Compound  System  Method  Remark  Solute-induced increase in specific grain boundary resistance [fΩ m²]  Resistance-area product [fΩ m²]  Average probability of electron reflection [%]  Landauer–Büttiker conductance per unit area [×10¹⁵ S/m²]
Ti-doped Σ3 (112)[11̄0] symmetric tilt grain boundary of fcc Ir  on Ir sites, solute coverage 2.76 atoms/nm²  LAK + Landauer transport  the same calculation in r2SCAN missed its lab check on pure metals' clean boundaries; the solute hardly binds there; the solute's site lies off the boundary plane; may not be converged  0.151  0.754  59.8  0.7927